{"compound": "Sb2OSeS", "space_group": "P-1", "method": "HSE06+D3", "theoretical bandgap [eV]": 1.58}
{"compound": "Mg4Te3S", "space_group": "P3m1", "method": "r2SCAN+rVV10", "theoretical bandgap [eV]": 2.45}